Relaxed structures from a DFT study of B on Si's site at the C core of the Lomer edge dislocation in SiC (F-43m)

They can include metastable forms and reference structures, such as a clean host or a free molecule. Learned potentials proposed many of the starting structures, and made any amorphous part.

The defect in the dipole's cell (BC280Si279, net moment 1 μB), relaxed in r2SCAN:
560
Lattice="15.3561 -15.482 -1.5404 15.3562 15.482 1.5401 0 0 12.3218" pbc="T T T"
Si 15.308 -13.821 0
C 13.905 -12.655 0.001
C 16.963 -12.726 0
Si 15.739 -9.399 -0.001
Si 18.824 -9.443 0
Si 12.723 -9.326 -0.003
Si 9.698 -9.241 -0.025
C 20.43 -8.353 0
C 14.267 -8.27 -0.001
C 17.308 -8.306 -0.001
C 8.187 -8.191 0.001
C 11.251 -8.226 -0.008
Si 6.651 -5.162 0
Si 9.724 -5.162 0
Si 12.729 -5.076 -0.001
Si 15.728 -4.991 0
Si 18.819 -4.948 0
Si 21.966 -4.878 0
Si 25.122 -4.878 0
C 8.187 -4.175 0
C 5.179 -4.058 0
C 11.195 -4.058 0
C 14.161 -3.909 0
C 17.213 -3.861 0
C 20.339 -3.788 0
C 26.748 -3.788 0
C 23.544 -3.689 0
Si 7.037 -1.038 0
Si 9.337 -1.038 0.001
Si 4.176 -0.677 0
Si 12.198 -0.677 0
Si 1.125 -0.583 0
Si 15.25 -0.583 0
Si 18.355 -0.514 0
Si 28.732 -0.515 0
Si 21.547 -0.36 0
Si 25.541 -0.361 0
C 23.545 3.39 1.424
C 15.066 -14.907 1.54
Si 14.069 -11.565 1.541
Si 17.12 -11.632 1.54
C 18.757 -10.561 1.54
C 15.661 -10.491 1.54
C 12.673 -10.377 1.54
Si 8.187 -7.187 1.538
Si 11.261 -7.199 1.534
Si 14.281 -7.2 1.539
Si 17.322 -7.193 1.54
Si 20.434 -7.203 1.54
Si 23.544 -7.207 1.54
C 6.642 -6.176 1.54
C 9.732 -6.176 1.54
C 12.769 -6.126 1.537
C 15.783 -6.084 1.539
C 18.865 -6.074 1.54
C 21.988 -6.034 1.54
Si 8.187 -3.174 1.541
Si 5.251 -3.017 1.54
Si 11.123 -3.017 1.54
Si 14.038 -2.824 1.54
Si 17.095 -2.759 1.54
Si 20.256 -2.663 1.54
Si 26.832 -2.664 1.541
Si 23.544 -2.533 1.54
C 6.771 -2.047 1.54
C 9.603 -2.047 1.541
C 3.93 -1.758 1.54
C 12.445 -1.758 1.54
C 15.463 -1.671 1.54
C 18.559 -1.611 1.54
C 28.529 -1.611 1.54
C 21.772 -1.474 1.54
C 25.316 -1.475 1.54
Si 6.232 1.436 1.54
Si 10.143 1.435 1.54
Si 3.044 1.598 1.54
Si 13.331 1.598 1.54
Si 16.424 1.661 1.54
Si 19.45 1.758 1.54
Si 27.638 1.757 1.541
Si 22.277 2.109 1.519
Si 24.811 2.109 1.52
C 8.187 2.41 1.54
C 4.777 2.656 1.54
C 11.598 2.656 1.54
C 14.769 2.756 1.54
C 17.827 2.827 1.541
C 20.716 3.047 1.54
C 26.373 3.047 1.54
Si 6.621 5.946 1.54
Si 9.754 5.946 1.54
Si 12.908 6.039 1.54
Si 15.992 6.082 1.54
Si 19.008 6.156 1.537
Si 22.032 6.241 1.514
C 8.188 7.112 1.54
C 11.302 7.129 1.54
C 14.423 7.176 1.54
C 17.464 7.212 1.539
C 20.48 7.257 1.532
Si 19.001 10.406 1.539
Si 12.912 10.534 1.54
Si 16.003 10.491 1.54
C 14.518 11.621 1.54
C 17.57 11.573 1.54
Si 23.543 4.279 3.034
Si 15.313 -13.821 3.081
C 13.915 -12.654 3.081
C 16.967 -12.725 3.08
Si 15.745 -9.398 3.08
Si 18.826 -9.442 3.08
Si 12.734 -9.322 3.08
Si 9.723 -9.213 3.077
C 20.431 -8.352 3.08
C 14.274 -8.266 3.08
C 17.312 -8.304 3.08
C 8.187 -8.196 3.08
C 11.266 -8.212 3.079
Si 6.65 -5.163 3.08
Si 9.725 -5.163 3.08
Si 12.73 -5.077 3.079
Si 15.729 -4.991 3.08
Si 18.82 -4.947 3.08
Si 21.966 -4.877 3.08
Si 25.121 -4.877 3.08
C 8.187 -4.176 3.08
C 5.179 -4.059 3.08
C 11.196 -4.059 3.08
C 14.161 -3.91 3.079
C 17.213 -3.861 3.08
C 20.339 -3.788 3.08
C 26.748 -3.788 3.08
C 23.544 -3.689 3.08
Si 7.037 -1.039 3.08
Si 9.337 -1.039 3.081
Si 4.176 -0.678 3.08
Si 12.198 -0.677 3.081
Si 1.125 -0.584 3.081
Si 15.249 -0.584 3.08
Si 18.355 -0.514 3.08
Si 28.732 -0.515 3.081
Si 21.551 -0.35 3.075
Si 25.537 -0.351 3.076
C 5.896 0.378 3.08
C 10.479 0.377 3.081
C 2.797 0.515 3.08
C 13.577 0.515 3.08
C 16.665 0.575 3.08
C 19.763 0.673 3.08
C 27.325 0.673 3.08
C 22.729 1.09 3.067
C 24.359 1.089 3.068
Si 8.187 3.578 3.08
Si 4.905 3.762 3.08
Si 11.47 3.761 3.081
Si 14.611 3.85 3.081
Si 17.662 3.917 3.081
Si 20.615 4.099 3.079
Si 26.472 4.099 3.079
C 6.595 4.784 3.08
C 9.78 4.784 3.08
C 12.973 4.921 3.081
C 16.071 4.991 3.081
C 19.058 5.105 3.08
C 22.017 5.267 3.077
C 25.071 5.267 3.077
Si 11.298 8.279 3.08
Si 14.41 8.288 3.08
Si 17.45 8.282 3.079
Si 20.47 8.283 3.074
C 9.743 9.448 3.08
C 12.866 9.407 3.08
C 15.948 9.397 3.08
C 18.961 9.356 3.077
Si 14.636 12.723 3.08
Si 17.692 12.658 3.08
C 16.267 13.811 3.08
C 15.067 -14.908 4.621
Si 14.072 -11.565 4.621
Si 17.122 -11.632 4.621
C 18.759 -10.56 4.621
C 15.663 -10.49 4.621
C 12.676 -10.376 4.621
Si 8.187 -7.186 4.621
Si 11.268 -7.192 4.621
Si 14.284 -7.198 4.621
Si 17.323 -7.192 4.621
Si 20.434 -7.202 4.621
Si 23.544 -7.206 4.621
C 6.641 -6.177 4.621
C 9.733 -6.177 4.621
C 12.774 -6.122 4.621
C 15.785 -6.083 4.621
C 18.866 -6.073 4.621
C 21.988 -6.033 4.621
Si 8.187 -3.175 4.621
Si 5.251 -3.018 4.62
Si 11.123 -3.018 4.621
Si 14.038 -2.825 4.621
Si 17.095 -2.759 4.62
Si 20.257 -2.661 4.619
Si 26.83 -2.661 4.619
Si 23.544 -2.531 4.62
C 6.771 -2.048 4.62
C 9.604 -2.048 4.621
C 3.93 -1.759 4.621
C 12.445 -1.759 4.621
C 15.463 -1.673 4.621
C 18.558 -1.611 4.62
C 28.529 -1.611 4.62
C 21.774 -1.47 4.618
C 25.314 -1.471 4.618
Si 6.233 1.436 4.621
Si 10.141 1.436 4.621
Si 3.047 1.597 4.621
Si 13.328 1.598 4.621
Si 16.418 1.661 4.621
Si 19.44 1.759 4.621
Si 27.648 1.759 4.621
Si 22.257 2.092 4.617
Si 24.831 2.092 4.618
C 8.187 2.41 4.621
C 4.779 2.656 4.621
C 11.596 2.656 4.621
C 14.764 2.756 4.621
C 17.816 2.828 4.621
C 20.701 3.048 4.62
C 26.387 3.048 4.62
C 23.544 3.329 4.605
Si 6.621 5.946 4.621
Si 9.753 5.946 4.621
Si 12.905 6.04 4.621
Si 15.986 6.084 4.621
Si 18.998 6.161 4.62
Si 22.007 6.269 4.617
C 8.188 7.112 4.621
C 11.3 7.13 4.621
C 14.419 7.177 4.621
C 17.457 7.215 4.62
C 20.465 7.27 4.619
Si 19.001 10.405 4.619
Si 12.912 10.534 4.621
Si 16.002 10.491 4.62
C 14.518 11.621 4.62
C 17.57 11.572 4.619
Si 15.313 -13.821 6.16
C 13.915 -12.654 6.16
C 16.967 -12.725 6.161
Si 15.745 -9.398 6.161
Si 18.826 -9.442 6.161
Si 12.733 -9.322 6.162
Si 9.723 -9.214 6.165
C 20.431 -8.352 6.161
C 14.273 -8.266 6.161
C 17.312 -8.304 6.161
C 8.187 -8.196 6.161
C 11.266 -8.212 6.162
Si 6.65 -5.163 6.161
Si 9.725 -5.163 6.162
Si 12.729 -5.077 6.163
Si 15.729 -4.991 6.161
Si 18.82 -4.946 6.161
Si 21.967 -4.876 6.161
Si 25.121 -4.876 6.161
C 8.187 -4.176 6.161
C 5.179 -4.059 6.161
C 11.195 -4.059 6.161
C 14.161 -3.91 6.162
C 17.213 -3.86 6.161
C 20.341 -3.785 6.161
C 26.747 -3.786 6.161
C 23.544 -3.687 6.161
Si 7.037 -1.039 6.16
Si 9.337 -1.039 6.161
Si 4.177 -0.678 6.161
Si 12.197 -0.678 6.161
Si 1.126 -0.584 6.161
Si 15.249 -0.584 6.161
Si 18.354 -0.515 6.161
Si 28.733 -0.515 6.161
Si 21.551 -0.357 6.161
Si 25.537 -0.357 6.161
C 5.896 0.377 6.161
C 10.478 0.377 6.161
C 2.798 0.514 6.161
C 13.576 0.514 6.161
C 16.664 0.574 6.161
C 19.761 0.673 6.161
C 27.327 0.673 6.161
C 22.726 1.076 6.161
C 24.361 1.076 6.161
Si 8.187 3.578 6.161
Si 4.906 3.762 6.161
Si 11.468 3.762 6.161
Si 14.609 3.85 6.161
Si 17.659 3.917 6.161
Si 20.61 4.1 6.161
Si 26.477 4.1 6.161
Si 23.544 4.286 6.161
C 6.596 4.784 6.161
C 9.779 4.784 6.161
C 12.972 4.921 6.161
C 16.068 4.992 6.161
C 19.055 5.106 6.161
C 22.014 5.267 6.161
C 25.073 5.267 6.161
Si 11.297 8.279 6.161
Si 14.408 8.289 6.161
Si 17.447 8.284 6.161
Si 20.463 8.291 6.161
C 9.743 9.449 6.161
C 12.865 9.408 6.161
C 15.945 9.398 6.161
C 18.957 9.36 6.161
Si 14.636 12.723 6.161
Si 17.693 12.657 6.161
C 16.268 13.809 6.161
C 15.065 -14.907 7.701
Si 14.069 -11.566 7.701
Si 17.12 -11.632 7.701
C 18.757 -10.561 7.701
C 15.66 -10.491 7.701
C 12.673 -10.377 7.701
Si 8.187 -7.186 7.703
Si 11.26 -7.199 7.708
Si 14.281 -7.2 7.703
Si 17.322 -7.193 7.701
Si 20.434 -7.203 7.701
Si 23.544 -7.206 7.701
C 6.642 -6.176 7.701
C 9.732 -6.176 7.702
C 12.769 -6.126 7.705
C 15.783 -6.084 7.702
C 18.865 -6.074 7.701
C 21.988 -6.033 7.701
Si 8.187 -3.174 7.701
Si 5.251 -3.017 7.701
Si 11.123 -3.017 7.701
Si 14.038 -2.824 7.702
Si 17.095 -2.759 7.701
Si 20.257 -2.661 7.702
Si 26.83 -2.661 7.703
Si 23.544 -2.531 7.702
C 6.771 -2.047 7.701
C 9.603 -2.047 7.701
C 3.93 -1.759 7.701
C 12.445 -1.759 7.701
C 15.463 -1.672 7.702
C 18.558 -1.611 7.702
C 28.529 -1.611 7.701
C 21.774 -1.47 7.704
C 25.314 -1.47 7.704
Si 6.233 1.436 7.701
Si 10.141 1.435 7.701
Si 3.047 1.597 7.701
Si 13.328 1.598 7.701
Si 16.418 1.661 7.701
Si 19.44 1.759 7.7
Si 27.648 1.759 7.7
Si 22.257 2.092 7.704
Si 24.831 2.092 7.705
C 8.187 2.41 7.701
C 4.779 2.656 7.701
C 11.596 2.656 7.701
C 14.763 2.756 7.701
C 17.816 2.828 7.701
C 20.701 3.048 7.701
C 26.387 3.048 7.701
C 23.544 3.329 7.717
Si 6.621 5.946 7.701
Si 9.753 5.946 7.701
Si 12.905 6.04 7.701
Si 15.986 6.084 7.701
Si 18.997 6.161 7.702
Si 22.007 6.269 7.705
C 8.187 7.112 7.701
C 11.3 7.13 7.701
C 14.419 7.177 7.701
C 17.457 7.215 7.702
C 20.465 7.271 7.702
Si 19.001 10.405 7.703
Si 12.911 10.536 7.702
Si 16.002 10.491 7.702
C 14.518 11.621 7.702
C 17.57 11.572 7.702
Si 15.307 -13.821 9.241
C 13.905 -12.655 9.241
C 16.962 -12.726 9.241
Si 15.739 -9.399 9.242
Si 18.823 -9.443 9.241
Si 12.723 -9.326 9.245
C 20.429 -8.352 9.241
C 14.267 -8.27 9.242
C 17.308 -8.306 9.242
C 8.187 -8.191 9.24
Si 6.65 -5.162 9.242
Si 9.724 -5.162 9.242
Si 12.729 -5.076 9.242
Si 15.728 -4.991 9.242
Si 18.819 -4.947 9.241
Si 21.966 -4.877 9.241
Si 25.121 -4.877 9.241
C 8.187 -4.175 9.241
C 5.179 -4.058 9.241
C 11.195 -4.058 9.242
C 14.161 -3.909 9.242
C 17.213 -3.861 9.242
C 20.339 -3.788 9.241
C 26.748 -3.788 9.241
C 23.544 -3.689 9.241
Si 7.037 -1.038 9.241
Si 9.337 -1.038 9.242
Si 4.177 -0.677 9.241
Si 12.198 -0.677 9.241
Si 1.125 -0.583 9.242
Si 15.25 -0.583 9.241
Si 18.355 -0.514 9.241
Si 28.732 -0.515 9.241
Si 21.551 -0.35 9.246
Si 25.537 -0.351 9.246
C 5.896 0.378 9.241
C 10.479 0.377 9.242
C 2.797 0.515 9.242
C 13.577 0.515 9.242
C 16.666 0.575 9.242
C 19.763 0.673 9.241
C 27.324 0.673 9.241
Si 8.187 3.578 9.242
Si 4.905 3.762 9.241
Si 11.469 3.761 9.241
Si 14.611 3.85 9.241
Si 17.662 3.917 9.241
Si 20.615 4.1 9.242
Si 26.472 4.099 9.243
C 6.595 4.784 9.242
C 9.779 4.784 9.242
C 12.973 4.921 9.242
C 16.07 4.991 9.241
C 19.058 5.105 9.242
C 22.016 5.267 9.244
C 25.07 5.267 9.244
Si 11.297 8.279 9.242
Si 14.409 8.289 9.242
Si 17.45 8.282 9.243
Si 20.47 8.283 9.248
C 9.743 9.449 9.241
C 12.866 9.408 9.242
C 15.948 9.397 9.242
C 18.961 9.356 9.245
Si 14.636 12.723 9.242
Si 17.692 12.658 9.242
C 16.268 13.81 9.242
Si 9.698 -9.241 9.267
C 11.25 -8.226 9.25
C 22.729 1.09 9.254
C 24.359 1.09 9.254
Si 23.543 4.278 9.288
C 15.064 -14.907 10.782
Si 14.05 -11.567 10.782
Si 17.113 -11.633 10.782
C 18.753 -10.561 10.781
C 15.649 -10.493 10.781
C 12.645 -10.382 10.782
Si 8.187 -7.186 10.782
Si 11.261 -7.196 10.782
Si 14.279 -7.2 10.782
Si 17.321 -7.194 10.781
Si 20.433 -7.203 10.781
Si 23.544 -7.207 10.781
C 6.642 -6.174 10.782
C 9.732 -6.174 10.782
C 12.77 -6.124 10.782
C 15.782 -6.085 10.782
C 18.865 -6.074 10.781
C 21.988 -6.034 10.781
Si 8.187 -3.174 10.782
Si 5.252 -3.016 10.782
Si 11.123 -3.016 10.782
Si 14.038 -2.823 10.782
Si 17.095 -2.759 10.782
Si 20.256 -2.663 10.781
Si 26.832 -2.664 10.781
Si 23.544 -2.533 10.782
C 6.771 -2.047 10.781
C 9.603 -2.047 10.782
C 3.93 -1.758 10.782
C 12.445 -1.758 10.782
C 15.463 -1.671 10.782
C 18.559 -1.611 10.782
C 28.529 -1.611 10.782
C 21.772 -1.474 10.781
C 25.316 -1.475 10.782
Si 6.232 1.436 10.782
Si 10.143 1.436 10.782
Si 3.044 1.598 10.782
Si 13.331 1.598 10.782
Si 16.424 1.662 10.781
Si 19.45 1.757 10.781
Si 27.638 1.757 10.781
Si 22.277 2.109 10.802
Si 24.811 2.108 10.803
C 8.187 2.41 10.782
C 4.776 2.656 10.782
C 11.598 2.656 10.782
C 14.769 2.756 10.782
C 17.827 2.827 10.781
C 20.716 3.048 10.782
C 26.373 3.047 10.782
Si 6.621 5.946 10.782
Si 9.754 5.946 10.782
Si 12.907 6.039 10.782
Si 15.992 6.083 10.782
Si 19.008 6.156 10.785
Si 22.031 6.242 10.807
C 8.187 7.112 10.782
C 11.301 7.129 10.782
C 14.423 7.176 10.782
C 17.464 7.212 10.783
C 20.48 7.257 10.79
Si 19.001 10.406 10.782
Si 12.912 10.534 10.782
Si 16.003 10.491 10.782
C 14.518 11.621 10.782
C 17.57 11.573 10.782
C 23.544 3.39 10.898
C 5.896 0.378 12.322
C 10.479 0.378 12.322
C 2.797 0.515 12.322
C 13.578 0.515 12.322
C 16.667 0.575 12.322
C 19.765 0.672 12.322
C 27.323 0.672 12.322
C 22.734 1.065 12.322
C 24.355 1.064 12.322
Si 8.187 3.578 12.322
Si 4.903 3.762 12.322
Si 11.472 3.761 12.322
Si 14.618 3.849 12.322
Si 17.681 3.915 12.322
Si 20.666 4.101 12.322
Si 26.421 4.1 12.322
B 23.539 4.258 12.322
C 6.594 4.784 12.322
C 9.781 4.784 12.322
C 12.978 4.921 12.322
C 16.082 4.989 12.322
C 19.087 5.1 12.322
C 22.13 5.203 12.321
C 24.959 5.202 12.322
Si 11.298 8.279 12.322
Si 14.41 8.288 12.322
Si 17.451 8.282 12.322
Si 20.469 8.286 12.322
C 9.743 9.448 12.322
C 12.866 9.407 12.322
C 15.948 9.397 12.322
C 18.961 9.358 12.322
Si 14.636 12.723 12.322
Si 17.692 12.659 12.322
C 16.267 13.811 12.322
